Computed values

Q: What does r2SCAN+rVV10 give for orthorhombic AgGaTeSe [I212121] (at T = 300 K)?
A: The phonon frequency at which cumulative κ_lat reaches 50% of the total is 35 cm^-1 and the phonon frequency at which cumulative κ_lat reaches 90% of the total is 94 cm^-1.

Q: What does r²SCAN give for Ba2Hf7O16 [R-3] (at 300 K)?
A: The phonon frequency at which cumulative κ_lat reaches 50% of the total is 58 cm^-1 and the phonon frequency at which cumulative κ_lat reaches 90% of the total is 155 cm^-1.

Q: What does r²SCAN give for orthorhombic La3O4Br [Cmcm] (at T = 600 K)?
A: The phonon frequency at which cumulative κ_lat reaches 50% of the total is 73 cm^-1 and the phonon frequency at which cumulative κ_lat reaches 90% of the total is 255 cm^-1.

Task: estimate the r2SCAN+rVV10 result for rhombohedral Cs5As2Br12 [R-3m] (at T = 300 K).
Answer: phonon frequency at which cumulative κ_lat reaches 50% of the total 18 cm^-1 and phonon frequency at which cumulative κ_lat reaches 90% of the total 57 cm^-1

Q: What does r²SCAN give for tetragonal TmBi2O4Br [P4/mmm] (at T = 600 K)?
A: The phonon frequency at which cumulative κ_lat reaches 50% of the total is 58 cm^-1 and the phonon frequency at which cumulative κ_lat reaches 90% of the total is 323 cm^-1.

Task: estimate the r2SCAN+U result for NaVSi2O6 [C2/c] (at 300 K).
Answer: phonon frequency at which cumulative κ_lat reaches 50% of the total 83 cm^-1 and phonon frequency at which cumulative κ_lat reaches 90% of the total 280 cm^-1

Task: estimate the r2SCAN+U result for orthorhombic PdCr2O6 [Pnnm] (at T = 300 K).
Answer: phonon frequency at which cumulative κ_lat reaches 50% of the total 87 cm^-1 and phonon frequency at which cumulative κ_lat reaches 90% of the total 217 cm^-1

Task: estimate the r²SCAN result for orthorhombic Ba5(BO3)3F [Pnma] (at T = 300 K).
Answer: phonon frequency at which cumulative κ_lat reaches 50% of the total 35 cm^-1 and phonon frequency at which cumulative κ_lat reaches 90% of the total 119 cm^-1

Q: What does r²SCAN give for triclinic La3TaO7 [P-1] (at T = 600 K)?
A: The phonon frequency at which cumulative κ_lat reaches 50% of the total is 56 cm^-1 and the phonon frequency at which cumulative κ_lat reaches 90% of the total is 204 cm^-1.

Task: estimate the r²SCAN result for cubic KSbO3 [Fd-3m] (at T = 600 K).
Answer: phonon frequency at which cumulative κ_lat reaches 50% of the total 104 cm^-1 and phonon frequency at which cumulative κ_lat reaches 90% of the total 559 cm^-1

Q: What does r²SCAN give for ZrCuSiAs-type LaMnAsO (at T = 600 K)?
A: The phonon frequency at which cumulative κ_lat reaches 50% of the total is 63 cm^-1 and the phonon frequency at which cumulative κ_lat reaches 90% of the total is 221 cm^-1.

Q: What does r²SCAN give for cubic Co20Al3B6 [Fm-3m] (at T = 300 K)?
A: The phonon frequency at which cumulative κ_lat reaches 50% of the total is 80 cm^-1 and the phonon frequency at which cumulative κ_lat reaches 90% of the total is 167 cm^-1.